Simulation summary

rev-vdW-DF2 predicts that the reaction CH2C(CH2)CH2O* + O* → CH2C(CH2)CHO* + OH* on Ru(10-11) has a r(C···H) of the scissile bond in the transition structure of 1.33 Å, a hydrogen-oxygen distance in the activated complex (bond being formed) of 1.23 Å, a rigid-slab imaginary frequency at the first-order saddle point, given as a positive number of 1309 cm-1, a net adsorbate charge at the transition state from Bader analysis of -1.40 e and a ZPE difference between transition state and initial state of -0.17 eV.
rev-vdW-DF2 predicts that the reaction CH3N(C)CH2C* → CH3N(C)CHC* + H* on Ni(111) has a r(C···H) of the scissile bond in the transition structure of 1.56 Å, a rigid-slab imaginary frequency at the first-order saddle point, given as a positive number of 988 cm-1, a net adsorbate charge at the transition state from Bader analysis of -0.69 e and a ZPE difference between transition state and initial state of -0.16 eV.
rev-vdW-DF2 gives the CH2CHCH(CH2)O + O → CH2CH(O)CHCH + OH reaction with all species adsorbed on Mo(110) a r(C···H) of the scissile bond in the transition structure of 1.57 Å, a hydrogen-oxygen distance in the activated complex (bond being formed) of 1.24 Å, a rigid-slab imaginary frequency at the first-order saddle point, given as a positive number of 1485 cm-1, a net adsorbate charge at the transition state from Bader analysis of -2.77 e and a ZPE difference between transition state and initial state of -0.18 eV.
rev-vdW-DF2 gives the reaction cyclo[CCCH2CCHCHCHCH]* → cyclo[CCCH2CCCHCHCH]* + H* on Al/Ir-terminated IrAl(110) a r(C···H) of the scissile bond in the transition structure of 1.55 Å, a rigid-slab imaginary frequency at the first-order saddle point, given as a positive number of 858 cm-1, a net adsorbate charge at the transition state from Bader analysis of -1.03 e and a ZPE difference between transition state and initial state of -0.16 eV.